{"formula": "Pt2ZnGe2", "sg": "P-3m1", "xc": "DFT-PBEsol", "enthalpy of formation [eV/atom]": -0.35}